{"formula": "amorphous phase of InGaZnO₄ (270 K/ps quench)", "case": "O atom (bonded to 2 In and 2 Ga; 2.46 Å from the defect) at an O vacancy holding two H (charge 0; as two H on metals; the missing O was bonded to 2 In and 1 Ga; nearest metals Ga at 1.8 Å, In at 2.3 Å, Zn at 2.8 Å, In at 2.9 Å and Zn at 3.5 Å)", "xc": "HSE06 on r2SCAN geometries", "remark": "such values missed their lab check; a learned potential made the glass; includes a lasting rearrangement of the glass", "¹⁷O C_Q [MHz]": 3.97}